First-principles data

We ran DFT-PBEsol on BaZnO2 in P3121 and found that its bulk modulus is 93 GPa.
We ran a hydrogen-like model (on r2SCAN's band mass) on arsenic replacing selenium (AsSe) in La6Zn2O6Te2Se3 in I-4m2 (remark: a hydrogen-like estimate) and found that its defect's acceptor level, above the valence-band top is 0.03 eV and its defect's deepest level, from the nearer band edge is 0.03 eV.
When PbTiSnO6 in P21/c (gap: HSE06) is calculated with the Bethe-Salpeter equation (on r2SCAN's bands), the binding energy of the lowest singlet exciton by the Bethe-Salpeter equation is 0.165 eV, the height of the first bright exciton above the lowest singlet is 145 meV and the separation of the lowest singlet from the first that isn't dark is 145 meV.
When Li3LaN2 in Pmc21 is calculated with DFT (r2SCAN), the density is 4.46 g/cm³, the energy above competing phases is -9 meV/atom and the cohesive energy is 3.86 eV/atom.
We ran DFT (r2SCAN) on the (112) surface of ZrGaAl2 in I4/mmm and found that its surface energy is 1.51 J/m².
We ran DFT (r2SCAN) on Sc3Nb2C4 in R-3m and found that its density is 5.11 g/cm³, its energy above competing phases is 4 meV/atom, its cohesive energy is 6.89 eV/atom and its states at Fermi level is 0.16 per eV per atom.
When Mn4Fe10Si4Bi5 in Cmmm is calculated with DFT (r2SCAN), the volume is 16.1 Å³ per atom.
We ran DFT (r2SCAN) on Hf2Ni3Pd3 in P63/mmc and found that its net moment is 0.00 μB per atom.